Simulation summary

## baddeleyite-type HfO2, pair made of a native O interstitial and a Nb-for-Hf substitution (O_{i}–Nb_{Hf}), charge -1, atom: Nb with 8 O at 1.94 to 2.44 Å, part of the defect
r2SCAN ΔSCF results
remark: such values missed their lab check, which had only other elements
Nb 3d core-level binding energy shift relative to substitutional Nb on the Hf site in charge state +1: -0.81 eV
initial-state component of the Nb 3d XPS chemical shift, referenced to niobium substituting for hafnium in the +1 charge state: -0.74 eV
final-state component of the Nb 3d CLS (vs. Nb_Hf with q = +1): -0.07 eV

## Se-doped InGaZnO4 (R3m, 1.56% of O sites, 7.7×10²⁰ cm⁻³), Ga/Zn layer-ordered crystal, charge-neutral dopants repeated periodically, Ga_1Zn_3-coordinated site of symmetry 3m, cell at the pristine-host r2SCAN lattice, spin-orbit omitted
r²SCAN results
remark: not checked against measurements; another form is close in energy, and other methods may prefer it
root-mean-square matrix element for electron scattering by dopants, multiplied by the cell volume, at wavevector transfer 0.60 Å⁻¹ and 1.09 eV from the band edge: 8 eV Å³

## polar orthorhombic (Pca21) ZrO2 with N on 3.12% of the anion sites and compensating vacancies on 1.56% of the O sites, (111) film at 0% biaxial strain, Zr32O61N2 cell, uniform polarization reversal through the tetragonal structure
LDA results
remark: not checked against measurements
energy barrier for polarization reversal: 28.6 meV per formula unit
energy of the switched state referenced to the as-built state, dopants staying on the same sites: 12.0 meV per formula unit
Ps = ΔP/2 along the c axis: 51.3 μC/cm2

## baddeleyite (ZrO2), pair made of a F-for-O substitution and a Cl-for-O substitution (F_{O}–Cl_{O}), charge -1, spin 1/2, on the O site with 3 Zr at a mean 2.09 Å and the O site with 3 Zr at a mean 2.09 Å, about C1 symmetry, nucleus: Zr with 5 O at 2.11 to 2.27 Å, 1 F at 2.35 Å and 1 Cl at 2.41 Å, 4.52 Å from the atom with the most spin
r2SCAN on HSE06 geometries results
remark: hardly checked against measurements for such a metal; this charge is never the stable one; the orbital term is left out, and may be large; the isotropic part lacks core polarization; in a test radical the isotropic part was over 25% off the all-electron value
Zr-91 spin-dipolar hyperfine constant A_dip (A∥ = A_iso + 2A_dip): 0.49 MHz

## a 4-atom Mg cluster on bare GaN(10-10), lowest form found, unreacted with the surface
rev-vdW-DF2 results
remark: the same calculation in r2SCAN+rVV10 missed its lab check; the intact adatom is only metastable
island binding energy per atom with respect to well-separated adatoms (> 0 if bound): -0.02 eV

## polar o-Hf0.5Zr0.5O2 with 3.12% of the cations replaced by Zn and 1.56% of the O sites left vacant as compensation, (001) film, +2% biaxial strain, Zr16Hf15ZnO63 SQS cell, homogeneous polarization switching with polar and spacer layers interchanged
r2SCAN+rVV10 results
volume per cation site at the transition state: 34.62 Å3
calculated bandgap (at the transition state): 3.93 eV

## clean Si0.5Ge0.5(001)(2×1), band of the antisymmetric Si-H stretch of SiH2 bonded to two Si (one mode per cell) at the reacting site after the step Si2H6(g) → Si2H5* + H* (at the two atoms of one dimer (bare Si and bare Si)), supercell cross-section 2.5 nm²
rev-vdW-DF2 results
remark: not checked against measurements; the product may have lower forms
out-of-plane IR intensity per cell: 0.5 km/mol

## fluorinated (10-10)-oriented wurtzite ZnO, fluorine areal density 11.9×10¹⁴ cm⁻², ligand transfer F* + SiI(CH3)3 → I* + SiF(CH3)3, which hands I to a top Zn atom (originally bonded to 4 F and 1 O), 1.34 nm^2 surface supercell
rev-vdW-DF2//r2SCAN+rVV10 results
remark: not checked against measurements; the surface is metastable, as it has a lower form
ΔE_min of the bound states found relative to the separated reactants: -1.86 eV
ΔE from the most strongly bound state found to the isolated products: 0.58 eV

## cubic TaC (space group Fm-3m, cubic), Sn solute, chemical potentials bounded by the elemental phases or spontaneous vacancy formation, competing compounds not considered
optB86b-vdW on r2SCAN geometries results
remark: the same calculation in r2SCAN missed its lab check
equilibrium activation energy Q for diffusion via Ta vacancies in the Ta-rich limit, measured from its lowest-energy site: 8.20 eV
activation energy for C-vacancy-mediated diffusion at equilibrium under Ta-rich conditions, referenced to the most stable site: 5.98 eV
activation energy for Ta-vacancy-mediated diffusion at equilibrium under C-rich conditions, referenced to the most stable site: 7.61 eV
equilibrium activation energy Q for diffusion via C vacancies in the C-rich limit, measured from its lowest-energy site: 7.76 eV

## cleavage of adsorbed cyclo[CH(SiCl2)CHCHCHCH] into adsorbed cyclopentadienyl and adsorbed SiCl2 on the Si-terminated Mo5Si3(110) surface
RPBE//rev-vdW-DF2 results
remark: not checked against measurements
energy change of the surface reaction, each species adsorbed on its own: 0.21 eV

## Ge(001) 2×1 surface without co-adsorbates, reaction NH* → N* + H* (decomposition of an adsorbed fragment; the group's H moves to a surface Ge atom that is bonded to its site) bridging neighbouring atoms of two dimers in one row (Ge and Ge), periodic surface cell, 2.56 nm²
r2SCAN+rVV10 results
remark: not checked against measurements; the surface rearranged as it relaxed
reaction energy, E(products) − E(reactants): 0.98 eV

## Hf0.5Zr0.5O2 in the tetragonal P42/nmc structure with Y replacing 3.12% of the cations and F replacing 1.56% of the anions, zero external stress, random alloy modelled by one Zr16Hf15YO63F SQS
PBEsol results
remark: not checked against measurements
smallest pseudocubic lattice constant: 5.067 angstrom
intermediate pseudocubic lattice parameter: 5.068 angstrom
largest pseudocubic lattice parameter: 5.181 angstrom

## amorphous In-Ga-O with In:Ga = 3:1, In atom (bonded to 7 O; 3.25 Å from the defect) at interstitial H (charge +1; as a hydroxyl; nearest metals In at 2.6 Å, Ga at 2.6 Å, Ga at 2.7 Å, In at 2.9 Å and In at 2.9 Å)
LAK on r2SCAN geometries results
remark: such values missed their lab check, which had only other elements; a learned potential made the glass; the sign means little, as η is near 1
¹¹⁵In quadrupolar coupling constant C_Q: 72 MHz

## ZnO (P63mc) with Ge on 2.78% of the Zn sites (1.2×10²¹ cm⁻³), periodic array of neutral dopants, at the undoped r2SCAN lattice, site symmetry 3m, no spin-orbit coupling
LAK on r2SCAN geometries results
remark: the same calculation in HSE06 missed its lab check; another form is close in energy, and other methods may prefer it
calculated energy gap change due to doping, between the band edges of host character: -0.178 eV

## CH3CH2OH* + F* → CH3CH2O* + HF* over Rh(111) at an F precoverage of 9.9 per nm², cell cross-section 1.01 nm^2
optB88-vdW//rev-vdW-DF2 results
remark: not checked against measurements; an adsorbed state may be short-lived
energy change of the surface reaction, each species adsorbed on its own: -0.44 eV

## polar o-Hf0.5Zr0.5O2 with 6.25% of the cations replaced by Pr and 1.56% of the O sites left vacant as compensation, σ = 0, Hf15Zr15Pr2O63 SQS (one configuration), monodomain, direction 1 = longest axis, direction 3 = +P defined from the fluorite structure
r²SCAN results
remark: not checked against measurements
d33 piezoelectric coefficient: -2.1 pm/V
d31 piezoelectric coefficient: -3.6 pm/V
d32 piezoelectric coefficient: -2.8 pm/V
d15 piezoelectric coefficient: -4.4 pm/V
d24 piezoelectric coefficient: 7.4 pm/V
clamped-film piezoelectric coefficient d33,f along c: -4.01 pm/V